{"formula": "Mg4Te3Se", "sg": "P-4m2", "case": "(100) surface", "xc": "r2SCAN", "E_surf [J m-2]": 0.40}